First-principles data

Crystal	Space group	Method	Remark	Formation energy [eV per atom]
Ga5InP6	P3m1	r²SCAN	-	-0.47
SrSbP	P4/nmm	r²SCAN	-	-0.82
tin nitride	P31c	RPBE	doubtful: it includes the strain energy of another functional's geometry	0.48
HfZr₃Si₃Ge	Pm	GGA-PBE	-	-0.87